Computed values

## Ni₇Si₂Sb (No. 139)
DFT-r2SCAN results
C_abs/V of a small sphere in water (400–700 nm): 21 μm²/μm³
C_abs/V of a small sphere in water (700–1350 nm): 5.1 μm²/μm³

## Sn₆PdCa (No. 38)
DFT-r2SCAN results
C_abs/V of a small sphere in water (400–700 nm): 11 μm²/μm³
C_abs/V of a small sphere in water (700–1350 nm): 2.6 μm²/μm³

## AlCuNiTa (No. 216)
DFT-r2SCAN results
C_abs/V of a small sphere in water (400–700 nm): 13 μm²/μm³
C_abs/V of a small sphere in water (700–1350 nm): 5.9 μm²/μm³

## Ga₁₀NiLa₂ (No. 139)
DFT-r2SCAN results
C_abs/V of a small sphere in water (400–700 nm): 11 μm²/μm³
C_abs/V of a small sphere in water (700–1350 nm): 3.9 μm²/μm³

## PtNi₃CaB (No. 191)
DFT-r2SCAN results
C_abs/V of a small sphere in water (400–700 nm): 17 μm²/μm³
C_abs/V of a small sphere in water (700–1350 nm): 5.8 μm²/μm³

## AuLaSi₃ (No. 107)
DFT-r2SCAN results
C_abs/V of a small sphere in water (400–700 nm): 10 μm²/μm³
C_abs/V of a small sphere in water (700–1350 nm): 3.6 μm²/μm³

## AuLaSi₂ (No. 63)
DFT-r2SCAN results
C_abs/V of a small sphere in water (400–700 nm): 16 μm²/μm³
C_abs/V of a small sphere in water (700–1350 nm): 5.1 μm²/μm³

## AlNi₂Ca (No. 194)
DFT-r2SCAN results
C_abs/V of a small sphere in water (400–700 nm): 24 μm²/μm³
C_abs/V of a small sphere in water (700–1350 nm): 6.8 μm²/μm³

## WCo5 (P-62m)
DFT-r2SCAN results
C_abs/V of a small sphere in water (400–700 nm): 8.7 μm²/μm³
C_abs/V of a small sphere in water (700–1350 nm): 3.7 μm²/μm³

## WMnIr2 (I4/mmm)
DFT-r2SCAN results
C_abs/V of a small sphere in water (400–700 nm): 7.6 μm²/μm³
C_abs/V of a small sphere in water (700–1350 nm): 3.9 μm²/μm³

## Ag6InGa (R-3)
DFT-r2SCAN results
C_abs/V of a small sphere in water (400–700 nm): 17 μm²/μm³
C_abs/V of a small sphere in water (700–1350 nm): 2.7 μm²/μm³

## GaRa₃N₃ (No. 176)
r2SCAN+rVV10 results
C_abs/V of a small sphere in water (400–700 nm): 9.5 μm²/μm³
C_abs/V of a small sphere in water (700–1350 nm): 3.1 μm²/μm³